ωB97M-V/SMD//B3LYP-D4 with 12 explicit outer waters plus a DLPNO-CCSD(T) correction found without them run on acid–base equilibrium C4H5O5⁻ ⇌ H⁺ + C4H4O5²⁻ in aqueous medium, ligand, in any protonation state: L-malate (remark: the method's mean absolute error on like measurements is 1.0 log units) finished: acid ionization constant (pK_a) at 25 °C = 4.8
ωB97M-V/SMD//B3LYP-D4 with no outer waters and a literature proton hydration energy run on reaction [In(C3H4N2)2(H2O)4]³⁺ ⇌ [In(C3H4N2)2(OH)(H2O)3]²⁺ + H⁺ in aqueous solution, ligand, in any protonation state: imidazole (remark: this method missed its lab check; the method's mean absolute error on like measurements is 4.1 log units) finished: acid ionization constant (pK_a) at 25 °C = -1.4, standard Gibbs energy of reaction (Δ_rG°) at 25 °C = -7.8 kJ/mol